{"compound": "Mg3ScGaO6", "space_group": "R3m", "method": "PBE", "conduction-band effective mass [m₀]": 0.48}
{"compound": "pyrochlore La2Ti2O7", "system": "+2% biaxial strain in the (001) plane, other dimensions held", "method": "r2SCAN", "remark": "without LO-TO splitting", "highest optical phonon frequency at Γ [cm^-1]": 686}
{"compound": "rock salt YN", "system": "+1.6% biaxial strain in the (001) plane, other dimensions held", "method": "PET-OMat-S (machine-learned potential)", "strain energy [meV atom⁻¹]": 8.595, "average in-plane normal stress (+ tensile, − compressive) [GPa]": 5.606}
{"compound": "TiTa2Si6", "space_group": "C222", "system": "-2% uniaxial strain along [010]", "method": "PW91", "D(E) averaged from about 0.2 eV below to about 0.2 eV above EF [states/eV per atom]": 0.238}
{"compound": "Sn3MgO4", "system": "sheet, +0.75% biaxial strain in its plane", "method": "PBEsol", "calculated electronic band gap [eV]": 2.54}
{"compound": "Na12In2CuAgO8", "space_group": "Amm2", "method": "MACE-MPA-0 (machine-learned potential)", "bulk modulus [GPa]": 35}
{"compound": "SnSiC2", "space_group": "P3m1", "system": "+2.4% biaxial strain in the (0001) plane", "method": "PBE", "lattice constant a [Å]": 3.429, "length of lattice vector c [Å]": 16.42, "D_calc [g/cc]": 5.090, "mean nearest-neighbour (NN) spacing [Å]": 2.009, "shortest Si–X distance (X in the first shell) [Å]": 1.870, "largest Si–ligand distance in the first coordination shell [Å]": 2.065}
{"compound": "Ca2TaO4", "space_group": "Cmce", "method": "r2SCAN", "D(E) averaged from about 0.4 eV below to about 0.4 eV above EF [states/eV per atom]": 0.350}
{"compound": "MnFePdNi", "space_group": "P4mm", "method": "revTPSS", "net magnetization [Bohr magnetons per atom]": 1.92}
{"compound": "Ga2SbP2As", "space_group": "Imm2", "method": "PBEsol+D3(BJ)", "D(E) averaged from about 0.2 eV below to about 0.2 eV above EF [states/eV per atom]": 0.155}
{"compound": "YScIn2N4", "space_group": "Pmm2", "method": "PBE", "formation energy from the elements [eV/atom]": -0.73}
{"compound": "CuPbF6", "space_group": "P-1", "system": "+2.25% shear strain between [001] and [100]", "method": "PBEsol", "maximum site-projected spin moment [μB]": 0.763, "strain energy [meV atom⁻¹]": 0.787, "shear stress σs [GPa]": 0.768}
{"compound": "Si3GeO8", "space_group": "C2", "method": "HSE06", "calculated electronic band gap [eV]": 6.58}
{"compound": "MoWS4", "space_group": "P-6m2", "method": "PET-OMat-S+D3(BJ) (machine-learned potential)", "remark": "without LO-TO splitting", "highest optical phonon frequency at Γ [cm^-1]": 460}
{"compound": "WSeTe", "space_group": "P63mc", "method": "GW (G0W0@PBE)", "calculated lowest direct bandgap [eV]": 1.714}
{"compound": "PdTeSe", "space_group": "P3m1", "system": "+2% biaxial strain in the (11-20) plane", "method": "rev-vdW-DF2", "D(E) averaged from about 0.2 eV below to about 0.2 eV above EF [states/eV per atom]": 0.483, "strain energy [meV atom⁻¹]": 4.823, "average in-plane normal stress (+ tensile, − compressive) [GPa]": 1.602}
{"compound": "Al2PAs", "space_group": "R3m", "system": "+1% biaxial strain in the (0001) plane, other dimensions held", "method": "r2SCAN+D3(BJ)", "strain energy [meV atom⁻¹]": 2.751, "average in-plane normal stress (+ tensile, − compressive) [GPa]": 2.040}
{"compound": "GeSc2TeS3", "space_group": "Imm2", "system": "+1.2% biaxial strain in the (001) plane", "method": "LDA", "V/N [Å3/atom]": 21.6}
{"compound": "HfSiC2", "space_group": "P3m1", "method": "LDA", "hole effective mass (harmonic mean over directions) [m₀]": 0.812}
{"compound": "Mg2Zn3O5", "space_group": "R-3m", "system": "+2% uniaxial strain along [11-20], other dimensions held", "method": "rigid-ion Morse (force field)", "strain energy [meV atom⁻¹]": 3.604, "tension-positive uniaxial stress [GPa]": 6.094}
{"compound": "tetragonal rutile VO2", "system": "+0.5% biaxial strain in the (001) plane", "method": "PET-OMAD-S (machine-learned potential)", "strain energy [meV atom⁻¹]": 0.636, "average in-plane normal stress (+ tensile, − compressive) [GPa]": 2.117}
{"compound": "β-CrPO4", "space_group": "Cmcm", "method": "r2SCAN", "remark": "not the ground state", "conduction-band effective mass [m₀]": 1.15}
{"compound": "MoAl5", "space_group": "P6322", "system": "+2% uniaxial strain along [0001], other dimensions held", "method": "PBEsol", "D(E) averaged from about 0.4 eV below to about 0.4 eV above EF [states/eV per atom]": 0.206, "strain energy [meV atom⁻¹]": 5.129, "tension-positive uniaxial stress [GPa]": 5.311}
{"compound": "LuYO3", "space_group": "P3m1", "method": "revPBE", "hole effective mass (harmonic mean over directions) [m₀]": 0.926}